{"compound": "MoAlB MAB phase", "system": "under an applied pressure of 15 GPa", "method": "r2SCAN", "maximum distance from Al to its first-shell neighbors [Å]": 2.263, "volume change [%]": -5.718}
{"compound": "LiBSe2", "space_group": "P3m1, #156", "system": "(0001) in-plane biaxial strain of +3%", "method": "TASK", "theoretical electronic band gap [eV]": 0.64}
{"compound": "Fe2Co2PdNi", "space_group": "P4/mmm, #123", "method": "PBE", "atomic volume [Å3/atom]": 12.2}
{"compound": "marcasite-type OsP2", "method": "GW (G₀W₀@PBE)", "theoretical electronic band gap [eV]": 0.92, "experiment": "band gap 1.2 eV (C18)"}
{"compound": "GeHfO4", "space_group": "Cmmm, #65", "method": "GW (G₀W₀@PBE)", "theoretical electronic band gap [eV]": 3.27}
{"compound": "Zr2TiN3", "space_group": "C2/m, #12", "system": "50% unlike-species pairs, C2/m ordering", "method": "BLYP", "remark": "doubtful: it includes the strain energy of another functional's geometry", "ΔE relative to the C2/m ordered structure (44% unlike pairs) [meV per atom]": 2.071}
{"compound": "InGa3Se3S", "space_group": "P3m1, #156", "system": "under an applied pressure of 6 GPa", "method": "PBEsol+D3(BJ)", "theoretical lowest direct bandgap [eV]": 0.873}
{"compound": "CdSiN2", "space_group": "R3m, #160", "method": "PBE", "remark": "doubtful: it includes the strain energy of another functional's geometry", "formation energy [eV/atom]": -0.08}
{"compound": "HgInGaTe4", "space_group": "I-4, #82", "system": "(001) in-plane biaxial strain of +1.5%", "method": "LDA", "conduction-band effective mass [m0]": 0.06}
{"compound": "TiMo3N4", "space_group": "P2/m, #10", "system": "(001) in-plane biaxial strain of +0.8%", "method": "SevenNet-l3i5 (machine-learned potential)", "E_strain [meV per atom]": 2.128, "mean in-plane stress (negative in compression) [GPa]": 4.097}
{"compound": "Ruddlesden–Popper Sr4Ti3O10", "system": "-1.6% uniaxial strain parallel to [100]", "method": "PBEsol", "conduction-band effective mass [m0]": 0.58}
{"compound": "Ag3In2Sn", "space_group": "P4/mmm, #123", "system": "+2.25% uniaxial strain parallel to [100]", "method": "r2SCAN", "lattice parameter c [Å]": 12.84, "mass density [g/cc]": 8.854, "mean nearest-neighbor separation [Å]": 3.048, "distance from silver to the closest atom in its first coordination shell [Å]": 3.040, "mean transverse strain ε_trans [%]": -0.842}